{"formula": "MnFeF₆", "sg": "P2₁/c", "xc": "r²SCAN+U", "volume per atom [Å^3/atom]": 12.7}
{"formula": "La₂BeAlGeSi", "sg": "P6₃mc", "xc": "r2SCAN", "shear modulus μ [GPa]": 63.1, "Young's modulus (Y) [GPa]": 150}
{"formula": "Mo₃Al₄B₂", "sg": "C2/m", "xc": "r2SCAN", "ΔH_f [eV per atom]": -0.40}
{"formula": "SrHgS₂", "sg": "R3̄m", "xc": "r²SCAN+rVV10", "relative energy of the chalcopyrite phase [meV per atom]": 74}
{"formula": "Ba2CrMn2P2O2", "sg": "P4/mmm", "xc": "r2SCAN", "maximum local magnetic moment [μB]": 3.72, "magnetic polarization J [T]": 0.00, "magnetic energy difference ΔE = E_other − E_FM (lowest-energy other order) [meV per magnetic atom]": -438}
{"formula": "InSnBSe₅", "sg": "P1", "xc": "r²SCAN+rVV10", "volumetric mass density [g cm⁻³]": 5.55, "energy relative to competing phases [meV per atom]": 38, "cohesive energy of the solid [eV per atom]": 3.64}
{"formula": "Ba₂GaO₃", "sg": "Cmc2₁", "xc": "r2SCAN", "remark": "the magnetic order is undecided", "net spin moment [μ_B/atom]": 0.08}
{"formula": "ZrNbO4", "sg": "P-421m", "xc": "r2SCAN", "incompressibility [GPa]": 230}
{"formula": "YNiBO₄", "sg": "Pnma", "xc": "r²SCAN+U", "ΔH_f [eV per atom]": -2.73}
{"formula": "BiSb2Se5", "sg": "C2/m", "xc": "r²SCAN+rVV10", "ΔH_f [eV per atom]": -0.27}
{"formula": "Sc8Ni5Ga3", "sg": "Pm-3m", "case": "(111) surface, no spin", "xc": "PBEsol", "surface formation energy [J m-2]": 1.53}
{"formula": "Ni₄Pd", "sg": "Cm", "xc": "r²SCAN+rVV10", "maximum local magnetic moment [μB]": 0.91, "magnetic polarization J [T]": 0.69, "magnitude of the spin polarization at the Fermi level [%]": 77, "magnetic energy difference ΔE = E_other − E_FM (lowest-energy other order) [meV per magnetic atom]": 22}
{"formula": "Ni₂CrOsO₆", "sg": "R3̄", "xc": "r²SCAN+U", "incompressibility [GPa]": 203}
{"formula": "CsLiF₂", "sg": "I4/mcm", "xc": "r2SCAN", "net spin moment [μ_B/atom]": 0.00}
{"formula": "MgAu", "sg": "Pnma", "xc": "r2SCAN", "ΔH_f [eV per atom]": -0.55}
{"formula": "Cr2Si", "sg": "Immm", "xc": "r2SCAN", "volumetric mass density [g cm⁻³]": 6.09, "cohesive energy of the solid [eV per atom]": 3.98, "Fermi-level density of states [per eV per atom]": 0.518}
{"formula": "GaRuO4", "sg": "P21212", "xc": "HSE06", "maximum local magnetic moment [μB]": 1.51, "magnetic polarization J [T]": 0.00, "magnetic energy difference ΔE = E_other − E_FM (lowest-energy other order) [meV per magnetic atom]": -160}
{"formula": "Zr₈CoNi₅Pd₃Pb₈ (0001) surface", "sg": "R3m", "xc": "PBEsol", "surface formation energy [J m-2]": 1.63}
{"formula": "Zn₃FeO₄", "sg": "Pmn2₁", "xc": "r²SCAN+U", "volumetric mass density [g cm⁻³]": 5.45, "energy relative to competing phases [meV per atom]": 29}
{"formula": "Hf₂₅Zr₆FeC₃₂", "sg": "Pm3̄m", "case": "double counting: fixed, bands: r2scan, kelvin: 600", "xc": "r²SCAN+DMFT at 600 K with a fixed double counting", "minimum of the magnetic-ion character at the VBM and at the CBM (DMFT, 0 if gapless or if the gap is set by a wide band) [%]": 0.00}
{"formula": "CdGaAsO", "sg": "R3̄", "xc": "r²SCAN+rVV10", "volumetric mass density [g cm⁻³]": 5.32, "energy relative to competing phases [meV per atom]": 91, "cohesive energy of the solid [eV per atom]": 3.51}
{"formula": "Y2Rh3AuCd2", "sg": "P-4m2", "xc": "r²SCAN+rVV10", "incompressibility [GPa]": 129}
{"formula": "CoPt₂Te₄", "sg": "C2/m", "xc": "r²SCAN+rVV10", "remark": "the magnetic order is undecided", "net spin moment [μ_B/atom]": 0.00}
{"formula": "FeRu₄AlB₂", "sg": "P6̄m2", "xc": "r2SCAN", "computed bandgap energy [eV]": 0.00}